Calculated properties

HSEsol run on Rh8ZrSb2 (space group Immm), (0 0 1) surface plane, 18.2 Å slab finished: computed Eg = 0.00 eV
r2SCAN run on Mo4Rh5Zn (space group P4/mmm) finished: N(E) within ~0.2 eV of EF = 0.529 states/eV per atom
PBEsol run on RhTlFr2F6 (space group Fm-3m), zinc-on-thallium substitution, 1-in-4 replacement finished: ΔE_sub = 2.11 eV
r2SCAN run on alpha-pentatantalum trisilicide, tin-on-tantalum substitution (11-fold site), Sn doping level: 10% finished: cell length a = 6.562 Å, c lattice constant = 11.99 Å, average distance from the dopant site to its 11 nearest neighbors = 2.926 Å, change in average atomic volume = 2.139 %
r2SCAN run on AlRbSbH (space group R3m), (11-20) surface plane, 13.1 Å slab finished: ionisation energy = 3.84 eV
MACE-MPA-0 (machine-learned potential) run on perovskite CrCaO3, (0 0 1) surface plane, 10.5 Å slab (remark: not the ground state) finished: surface energy = 0.77 J/m^2
SevenNet-0 (machine-learned potential) run on HfSeTe (space group P-3m1) (remark: doubtful: it includes the strain energy of another functional's geometry) finished: enthalpy of formation = -1.09 eV/atom
r2SCAN run on RuIr2Co2, (0001) film, about 10 Å thick (on the ordered crystal's own axes), with Cu for the outermost Ir (remark: doubtful) finished: work function Φ = 4.44 eV
N12 run on Cu4YAs2 (space group P42/mnm), (1 0 0) surface plane, 11.0 Å slab finished: N(E) within ~0.2 eV of EF = 0.248 states/eV per atom
HISS run on ZnHg6Se3Te4 (space group Cm) finished: computed occupied-unoccupied gap = 0.035 eV
LDA run on K4Ag2SbBi (space group Amm2), neutral vacancy on the antimony sublattice, 32-atom supercell, elemental reference states (remark: doubtful: it includes the strain energy of another functional's geometry) finished: formation energy E_f = 2.91 eV
HISS run on IrRuBaAs2 (space group I-4m2), (1 0 0) surface plane, 6.1 Å slab finished: work function Φ = 4.07 eV